DFT results

NaLiFe2Sn4O12 in C2 was studied in derived from the RPA on the spins' coupling (on r²SCAN+U's orbitals), where its EFM − E_AFM for the lowest antiparallel configuration (RPA) equals 8.7 meV per magnetic atom. Within derived from the RPA on the spins' coupling (on r²SCAN+U's orbitals), Br8 Fe7 O18 Sb10 in P-1 (remark: too small to rank the orders) is found to have an EFM − E_AFM for the lowest antiparallel configuration (RPA) of 3.5 meV per magnetic atom. Within derived from the RPA on the spins' coupling (on r²SCAN+U's orbitals), F6 Mg2 Mn1 in P42/mnm (remark: too small to rank the orders) is found to have an EFM − E_AFM for the lowest antiparallel configuration (RPA) of 0.0 meV per magnetic atom. F5 Mn1 Rb2 in P4/mmm was studied in derived from the RPA on the spins' coupling (on r²SCAN+U's orbitals), where its EFM − E_AFM for the lowest antiparallel configuration (RPA) equals 31 meV per magnetic atom. Within derived from the RPA on the spins' coupling (on r²SCAN+U's orbitals), Co1 F6 Pt1 in R-3 (remark: too small to rank the orders) is found to have an EFM − E_AFM for the lowest antiparallel configuration (RPA) of 0.0 meV per magnetic atom. ferrous pyrophosphate in P-1 was studied in derived from the RPA on the spins' coupling (on r²SCAN+U's orbitals) (remark: too small to rank the orders), where its EFM − E_AFM for the lowest antiparallel configuration (RPA) equals 1.4 meV per magnetic atom. Within derived from the RPA on the spins' coupling (on r²SCAN+U's orbitals), scheelite-type yttrium chromate(V) is found to have an EFM − E_AFM for the lowest antiparallel configuration (RPA) of 8 meV per magnetic atom. Mn1 O5 Se2 in C2/c was studied in derived from the RPA on the spins' coupling (on r²SCAN+U's orbitals) (remark: too small to rank the orders), where its EFM − E_AFM for the lowest antiparallel configuration (RPA) equals 1.6 meV per magnetic atom.